Computed values

r²SCAN + spin-orbit coupling predicts that ScFe6Si6 (P6/mmm, hexagonal) has a μ_orb of Fe (spins ∥ c) of 0.043 μB and a Fe orbital moment for magnetization along the a axis of 0.044 μB.

DFT (r2SCAN) predicts that Ba4RhPt (P2_1/c, monoclinic) has a shortest Ba–Rh distance of 3.06 angstrom and a shortest Ba–Pt distance of 3.13 angstrom.

HSE06 + spin-orbit coupling gives AgCuZrTe3 (C2/m, monoclinic) an intrinsic thermopower along the most conductive direction at 900 K of 8 μV/K.

DFT (r2SCAN) gives Ni2RuIrAl4 (R-3m, rhombohedral) a B/G ratio of 2.92, a shear wave velocity of 2.82 km/s, an average elastic wave velocity vm of 3.17 km/s and a characteristic Debye temperature Θ of 405 K.

DFT (r2SCAN) predicts that Pt2Ge3 (P6_3/mmc, hexagonal) has a Vzz(Pt) of -6.51 ×10²¹ V/m² and an EFG asymmetry (Pt) of 0.00.

DFT (r2SCAN) predicts that CeInOSe2 (P4/nmm, tetragonal) has a Vzz(In) of -12.3 ×10²¹ V/m², an EFG asymmetry (In) of 0.01, an abs(CQ) for In of 229 MHz, a max. NQR freq. (In) of 38.2 MHz, a Vzz(O) of 0.52 ×10²¹ V/m² and an EFG asymmetry (O) of 0.17.

r²SCAN + spin-orbit coupling predicts that OsBr2Cl2 (Cmmm, orthorhombic) has a μ_orb of Os (spins ∥ c) of 0.146 μB, a μ_orb of Cl (spins ∥ c) of 0.027 μB, an orbital magnetic moment of osmium with spins along the b axis of 0.116 μB and an orbital magnetic moment of chlorine with spins along the b axis of 0.027 μB.

HSE06 + spin-orbit coupling predicts that electrons in Bi2Sn4Se7 (C2/m) has a S (300 K, doping 1e+21 cm⁻³) of -8 μV/K.

DFT (r2SCAN) predicts that Gd2YMg3Pd2Au (Amm2, orthorhombic) has a Vzz(Au) of 7.03 ×10²¹ V/m² and an EFG asymmetry (Au) of 0.19.

r²SCAN+U+rVV10 gives manganese disulfate (P-1, triclinic) a m*_DOS,h of 9.2 mₑ, a valence band effective density of states Nv at 300 K of 7e+20 per cm³ and a separation of the two highest valence bands in the VBM spin channel of 0.00 eV.

DFT (r2SCAN) gives Li2HgGeO4 (I-42m, tetragonal) a Vzz(Hg) of 21.9 ×10²¹ V/m² and an EFG asymmetry (Hg) of 0.00.

r²SCAN + spin-orbit coupling gives lautite (CuAsS) (remark: The undoped crystal's own electrons and holes change the coefficient by 10 μV/K or more up to 10¹⁹ per cm³ at 300 K, up to 10²⁰ at 600 K and up to 10²⁰ at 900 K, and the second set's often at heavier doping and lower temperature too. Those values, of which some even have their sign reversed, hang on the overlap, and on giving electrons and holes the same relaxation time. r2SCAN can close a real gap. HSE06 gives these bands a gap of 0.57 eV) a Sa (undoped, 600 K) of 5 μV/K.

DFT (r2SCAN) gives Cu2AlBSe4 (I-4) (remark: signs depend on the cell's orientation) an electronic contribution to the Pockels coefficient r41 of 0.21 pm/V and an electronic contribution to the Pockels coefficient r63 of 0.20 pm/V.

r²SCAN + spin-orbit coupling predicts that electrons as charge carriers in 19H-carborundum (P3m1, trigonal) has a S (300 K, doping 1e+18 cm⁻³) of -464 μV/K, a S (300 K, doping 1e+19 cm⁻³) of -268 μV/K and a S (300 K, doping 1e+20 cm⁻³) of -106 μV/K.

HSE06 + spin-orbit coupling gives orthorhombic barium lead oxide a S (undoped, 300 K) of -222 μV/K, a S (undoped, 600 K) of -112 μV/K and a S (undoped, 900 K) of -85 μV/K.

r²SCAN+rVV10 with HSE06 band edges gives I4mm Pb2ZrTiO6(110) [perovskite (100)] on P4mm PbTiO3(100) an Ec(Pb2ZrTiO6) - Ec(PbTiO3) of 0.28 eV.

DFT (r2SCAN) gives ZnIrTeO6 (P-31c) an Ir-site μ_spin magnitude (incl. SOC) of 0.22 μB.

DFT (r2SCAN) gives the 193Ir nuclear gamma resonance (NGR) spectrum of CaIr(BO3)2 (R-3, rhombohedral) a ΔEQ(Ir) of 6.16 mm/s, a Vzz(Ir) of 39.8 ×10²¹ V/m² and an EFG asymmetry (Ir) of 0.13.

DFT (r2SCAN) predicts that NiPd3 (Pmm2, orthorhombic) has an average QTAIM atomic volume of Ni of 11.5 Å³ and an average QTAIM atomic volume of Pd of 15.1 Å³.

r²SCAN with HSE06 band edges predicts that Mn on Al's site in Ca3Al2N4 (C2/c) (in the growth that favours it most) has a formation energy E_f of the defect with charge +1 for a Fermi level at the top of the valence band of -0.61 eV and a formation energy E_f of the defect with charge 0 for a Fermi level at the top of the valence band of 1.10 eV.

DFT (r2SCAN) gives HfTi5Pt6 (Cmmm, orthorhombic) a Vzz(Hf) of -7.27 ×10²¹ V/m², an EFG asymmetry (Hf) of 0.10, an abs(CQ) for Hf of 592 MHz and a max. NQR freq. (Hf) of 127 MHz.

r²SCAN+U shifted to the HSE06 gap predicts that LaVO3 (P21/c) has a refractive index in the long-wavelength limit of 2.26, an optical dielectric constant of 5.13, a refractive index at a wavelength of 589 nm of 2.39, a double refraction at long wavelengths of 0.214, a birefringence Δn at 589 nm of 0.392 and a V-number of 8.3.

r²SCAN + spin-orbit coupling gives RbMnH3 (P63/mmc) a μ_orb of Mn (spins ∥ c) of 0.009 μB and an orbital magnetic moment of manganese with spins along the b axis of 0.004 μB.

r²SCAN+rVV10 predicts that HgBeTe2 (Pmc2_1, orthorhombic) has a Vzz(Hg) of -7.27 ×10²¹ V/m², an EFG asymmetry (Hg) of 0.86, an abs(CQ) for Hg of 68.0 MHz and a max. NQR freq. (Hg) of 38.0 MHz.

DFT (r2SCAN) predicts that Ti3NiIr2In2Ga (Amm2, orthorhombic) has a Vzz(Ir) of 22.2 ×10²¹ V/m² and an EFG asymmetry (Ir) of 0.38.

r²SCAN+rVV10 with HSE06 band edges predicts that a Hg(i) center in ordered Mg0.25Hg0.75Te (P-43m, cubic) (remark: further charges may be stable) has a (+2/+1) thermodynamic transition level above the valence band edge of 0.75 eV, a (+2/+1) thermodynamic transition level below the conduction band edge of 0.01 eV, a (+1/0) thermodynamic transition level above the valence band edge of 0.76 eV and a donor ionization energy (+1/0) of 0.00 eV.

DFT (r2SCAN) predicts that Sr5Mg4In4 (I4/m) has a Vzz(Mg) of 1.17 ×10²¹ V/m², an EFG asymmetry (Mg) of 0.03, an abs(CQ) for Mg of 5.62 MHz, a max. NQR freq. (Mg) of 1.69 MHz, a Vzz(In) of 4.79 ×10²¹ V/m² and an EFG asymmetry (In) of 0.52.

DD-RSH-CAM predicts that a V(As) center in MgBeSn2As4 (I-4, tetragonal) has a (+1/0) thermodynamic transition level above the valence band edge of 0.26 eV, a donor ionization energy (+1/0) of 1.07 eV, an acceptor ionization energy (0/-1) of 0.57 eV and a (0/-1) thermodynamic transition level below the conduction band edge of 0.76 eV.

r²SCAN + spin-orbit coupling gives Ni4RhPt5 (P4/mmm) a μ_orb of Rh (spins ∥ c) of 0.060 μB and a Rh orbital moment for magnetization along the a axis of 0.040 μB.

DFT (r2SCAN) predicts that Hf3Mn2Cu (P4/mmm, tetragonal) has a Curie temperature (Tc) of 993 K, a mean-field transition temperature TMF of 1350 K, a Curie–Weiss θ of 1350 K, a bandwidth of spin-wave excitations of 483 meV, a spin-wave stiffness coefficient of 1020 meV Å² and an exchange constant A of 18 pJ/m.

r²SCAN+rVV10 gives ordered Mg0.2Cd0.8Se (I-4, tetragonal) a root-mean-square displacement of Mg along one axis at 0 K of 0.061 angstrom, a root-mean-square displacement of Cd along one axis at 0 K of 0.048 angstrom and a root-mean-square displacement of Se along one axis at 0 K of 0.046 angstrom.

r²SCAN shifted to the HSE06 gap predicts that Y2BiNpO8 (Cmmm) has a refractive index at a wavelength of 589 nm of 1.63.